## Cs3Rb3CdI8 [R-3m]
r2SCAN+rVV10 results
electrons per atom (filled shells, Cs 5p): 6.0
band centre from the valence band top (filled shells, Cs 5p): -7.04 eV
electrons per atom (filled shells, Rb 4p): 6.0
band centre from the valence band top (filled shells, Rb 4p): -9.51 eV
electrons per atom (filled shells, Cd 4d): 10
band centre from the valence band top (filled shells, Cd 4d): -7.16 eV

## tetragonal AsLaNNi [P4/nmm, tetragonal]
r2SCAN meta-GGA results
electrons per atom (filled shells, As 4s): 1.4
band centre from the Fermi level (filled shells, As 4s): -11.94 eV
electrons per atom (filled shells, As 4p): 3.3
band centre from the Fermi level (filled shells, As 4p): -4.90 eV
electrons per atom (filled shells, N 2p): 3.9
band centre from the Fermi level (filled shells, N 2p): -3.72 eV

## monoclinic AgF6K2Pb [P2_1/c, monoclinic]
r2SCAN meta-GGA results
electrons per atom (filled shells, K 3p): 6.0
band centre from the Fermi level (filled shells, K 3p): -12.35 eV
electrons per atom (filled shells, Ag 4d): 9.6
band centre from the Fermi level (filled shells, Ag 4d): -1.98 eV
electrons per atom (filled shells, Pb 6s): 1.6
band centre from the Fermi level (filled shells, Pb 6s): -5.83 eV

## orthorhombic AuPdScZr [Pmm2, orthorhombic]
r2SCAN meta-GGA results
electrons per atom (filled shells, Sc 3d): 1.8
band centre from the Fermi level (filled shells, Sc 3d): -2.36 eV
electrons per atom (filled shells, Zr 4d): 3.1
band centre from the Fermi level (filled shells, Zr 4d): -2.15 eV
electrons per atom (filled shells, Pd 4d): 9.2
band centre from the Fermi level (filled shells, Pd 4d): -3.65 eV

## cubic EuZn13 [Fm-3c, cubic]
r2SCAN meta-GGA results
electrons per atom (filled shells, Eu 5d): 2.6
band centre from the Fermi level (filled shells, Eu 5d): -2.86 eV
electrons per atom (filled shells, Eu 4f): 6.9
band centre from the Fermi level (filled shells, Eu 4f): -0.40 eV
electrons per atom (filled shells, Zn 3d): 10
band centre from the Fermi level (filled shells, Zn 3d): -8.07 eV

## orthorhombic Mn3NiP2 [Pmc2_1, orthorhombic]
r2SCAN meta-GGA results
electrons per atom (filled shells, Mn 3d): 5.7
band centre from the Fermi level (filled shells, Mn 3d): -3.10 eV
electrons per atom (filled shells, Ni 3d): 8.9
band centre from the Fermi level (filled shells, Ni 3d): -2.58 eV
electrons per atom (filled shells, P 3p): 4.1
band centre from the Fermi level (filled shells, P 3p): -5.16 eV

## tetragonal As2CuZr [P4/nmm, tetragonal]
r2SCAN meta-GGA results
electrons per atom (filled shells, Zr 4d): 3.1
band centre from the Fermi level (filled shells, Zr 4d): -3.50 eV
electrons per atom (filled shells, Cu 3d): 9.7
band centre from the Fermi level (filled shells, Cu 3d): -3.80 eV
electrons per atom (filled shells, As 4s): 1.6
band centre from the Fermi level (filled shells, As 4s): -12.07 eV

## ZrPd12Bi3 [P4/mmm]
r2SCAN meta-GGA results
electrons per atom (filled shells, Bi 6p): 3.0
band centre from the Fermi level (filled shells, Bi 6p): -4.60 eV